Simulation summary

ZrPt8 in I4/mmm, #139 / DFT (PBEsol) / DOS within ~0.4 eV of EF 0.827 states/eV per atom
V2Sn3Te10 in C2/m, #12 / DFT (PBEsol) / V–neighbour distance averaged over the 6 closest atoms 2.688 Å